We ran DFT (r2SCAN) on orthorhombic Ti₆Ta₂Nb (Ibam) and found that its net moment is 0.00 μB/atom.
We ran DFT (r2SCAN) on trigonal YCo₂P₂ (P3̄m1) and found that its plasma frequency is 4.76 eV, its rms Fermi velocity is 4.64 ×10⁵ m/s, its resistivity times mean free path is 10.4 ×10⁻¹⁶ Ω m², its lowest plasma frequency is 3.97 eV, its highest plasma frequency is 5.11 eV and its resistivity times mean free path along best axis is 9.30 ×10⁻¹⁶ Ω m².
We ran r2SCAN+rVV10 on alpha-Cs₃Sb₂Cl₉ (P3̄m1) and found that its elastic constant (C11) is 24.7 GPa, its elastic constant (C12) is 9.4 GPa, its elastic constant (C13) is 10.2 GPa, its elastic constant (C33) is 32.7 GPa, its elastic constant (C44) is 8.9 GPa and its elastic constant (C14) is 0.7 GPa.
When monoclinic Tb₅As₂O₁₀Cl (C2/m) is calculated with DFT (r2SCAN), the electron density of states mass is 1.6 m_e, the effective density of conduction states at 300 K is 5.1e+19 per cm³, the distance to the next conduction band is 0.27 eV, the hole mass is 5.3 m_e, the hole density of states mass is 11 m_e and the effective density of valence states at 300 K is 9.2e+20 per cm³.
When rhombohedral Cs₄Y₃UTe₈ (R3̄m) is calculated with r2SCAN+rVV10, the net moment is 0.19 μB/atom.
We ran r2SCAN+rVV10 on triclinic C₁₃H₁₀Cl₂O₃S (P1̄) and found that its nearest neighbours (C–H) is 1.08 Å, its nearest neighbours (C–C) is 1.38 Å, its nearest neighbours (C–O) is 1.39 Å, its nearest neighbours (O–S) is 1.43 Å and its nearest neighbours (C–Cl) is 1.72 Å.
When rhombohedral Sr₂Ni₇ (R3̄m) is calculated with DFT (r2SCAN), the net moment is 0.32 μB/atom.
When Zr2IrP (P21/m) is calculated with DFT (r2SCAN), the elastic constant (C46) is 1.3 GPa.
When Ta2Se2S (P21/m) is calculated with DFT (r2SCAN), the absorption of a small sphere in water (400 to 700 nm) is 11 μm²/μm³ and the absorption of a small sphere in water (700 to 1350 nm) is 7.3 μm²/μm³.
When tetragonal YIrSi (P4/nmm) is calculated with DFT (r2SCAN), the mean Bader charge (Y) is 1.57 e, the mean Bader charge (Ir) is -1.49 e and the mean Bader charge (Si) is -0.08 e.
When trigonal BaMgBiH (P3m1) is calculated with r2SCAN with spin–orbit coupling, the valence split off energy is 1.61 eV, the valence spin splitting is 0.00 meV, the conduction spin splitting is 20 meV and the conduction spin splitting coefficient α is 0.65 eV Å.
We ran DFT (r2SCAN) on monoclinic Zr₈CN₂ (C2/m) and found that its permittivity at 633 nm (ε1) is 2.8 and its permittivity at 633 nm (ε2) is 18.
When orthorhombic CsAmNb₂O₇ (Pmc2₁) is calculated with DFT (r2SCAN), the effective density of valence states at 300 K is 2.5e+20 per cm³, the distance to the next valence band of its spin is 0.02 eV and the distance to the valence top of the other spin is 2.05 eV.
When rhombohedral MgNi₆Al₈ (R3̄) is calculated with DFT (r2SCAN), the field gradient Vzz (Mg) is 3.04 ×10²¹ V/m², the field gradient's asymmetry (Mg) is 0.00, the quadrupole coupling size (Mg) is 14.6 MHz, the highest NQR line (Mg) is 4.38 MHz, the field gradient Vzz (Ni) is 1.21 ×10²¹ V/m² and the field gradient's asymmetry (Ni) is 0.94.
When α-PbSnF₄ (P4/nmm) is calculated with r2SCAN+rVV10, the electrons per atom (filled shells, Sn 5p) is 1.0, the band centre from the valence band top (filled shells, Sn 5p) is -3.31 eV, the electrons per atom (filled shells, F 2p) is 5.6 and the band centre from the valence band top (filled shells, F 2p) is -4.01 eV.
We ran DFT (r2SCAN) on Li2CoAgH6 (P-3m1) and found that its quadrupole coupling size (Co) is 39.7 MHz, its highest NQR line (Co) is 8.51 MHz, its field gradient Vzz (Ag) is -20.4 ×10²¹ V/m², its field gradient's asymmetry (Ag) is 0.00, its field gradient Vzz (H) is 0.97 ×10²¹ V/m² and its field gradient's asymmetry (H) is 0.25.
When C14H12CdO7 (Ima2) is calculated with r2SCAN+rVV10, the mean Bader charge (Cd) is 1.39 e, the mean Bader charge (H) is 0.27 e, the mean Bader charge (C) is 0.29 e and the mean Bader charge (O) is -1.24 e.
When tetragonal Nb₆VCu (I4/mmm) is calculated with DFT (r2SCAN), the states at the Fermi level per eV per atom of its element (Nb 4d) is 0.81, the states at the Fermi level per eV per atom of its element (V 3d) is 0.85 and the states at the Fermi level per eV per atom of its element (Cu 3d) is 0.20.
When Co2Ir (C2/m) is calculated with DFT (r2SCAN), the states at Fermi level with spin-orbit coupling is 0.71 per eV per atom and the cohesive energy with spin-orbit coupling is 5.20 eV/atom.
We ran DFT (r2SCAN) on tetragonal Zn₂In₂Ga (P4/mbm) and found that its electrons per atom (filled shells, Zn 3d) is 10, its band centre from the Fermi level (filled shells, Zn 3d) is -7.77 eV, its electrons per atom (filled shells, In 5s) is 1.5, its band centre from the Fermi level (filled shells, In 5s) is -4.77 eV, its electrons per atom (filled shells, In 5p) is 2.1 and its band centre from the Fermi level (filled shells, In 5p) is -3.88 eV.
We ran r2SCAN+U on BaSrNbWO6 (F-43m) and found that its largest spin moment within a sphere is 1.29 μB.
We ran DFT (r2SCAN) on cubic Al₆Am₄PoO₁₂ (I4̄3m) and found that its electrons per atom (filled shells, Po 6p) is 4.5, its band centre from the Fermi level (filled shells, Po 6p) is -3.18 eV, its electrons per atom (filled shells, O 2p) is 5.1 and its band centre from the Fermi level (filled shells, O 2p) is -6.35 eV.
When monoclinic Sr₃SbAs (P2₁/c) is calculated with r2SCAN+rVV10 shifted to the HSE06 gap, the refractive index at 589 nm (nearly perpendicular to the ab plane) is 3.74, the refractive index at 589 nm (along b) is 3.85 and the refractive index at 589 nm (at 7° from a) is 4.02.
We ran r2SCAN+rVV10 on C9H7NO4 (P21) and found that its electrons per atom (filled shells, N 2p) is 1.9 and its band centre from the valence band top (filled shells, N 2p) is -7.67 eV.
When orthorhombic Ta₂Nb₄Si₅ (Ibam) is calculated with DFT (r2SCAN), the absorption of a small sphere in water (400 to 700 nm) is 11 μm²/μm³ and the absorption of a small sphere in water (700 to 1350 nm) is 4.9 μm²/μm³.
When trigonal HfZrSbAs (P3̄m1) is calculated with DFT (r2SCAN), the volume is 22.0 Å³/atom.
We ran DFT (r2SCAN) on monoclinic Ag₂ZnGa₆ (C2/m) and found that its states at the Fermi level per eV per atom of its element (Ag 4d) is 0.041, its states at the Fermi level per eV per atom of its element (Zn 3d) is 0.007, its states at the Fermi level per eV per atom of its element (Ga 4s) is 0.071 and its states at the Fermi level per eV per atom of its element (Ga 4p) is 0.23.
We ran r2SCAN+rVV10 on trigonal NaErMgCl₆ (P3̄1c) and found that its distance to the next valence band is 0.01 eV.
We ran r2SCAN+rVV10 on C6H2ClLi2N9 (P1) and found that its nearest neighbours (N–H) is 1.01 Å, its nearest neighbours (C–N) is 1.31 Å, its nearest neighbours (Li–N) is 1.94 Å and its nearest neighbours (Li–Cl) is 2.38 Å.
We ran r2SCAN+rVV10 on rhombohedral NaBiTe₂ (R3̄m) and found that its mean electron mass is 0.19 m_e.
When α-AgF2 (Pbca) is calculated with hybrid DFT (HSE06), the sizes of the largest moments within atomic spheres (Ag) is 0.60 μB. Measurements on it find an ordered moment of 0.66 μB (orthorhombic, for Ag, 4.2 K).
When rhombohedral RbGdTe₂ (R3̄m) is calculated with r2SCAN+rVV10, the mean electron mass is 0.64 m_e.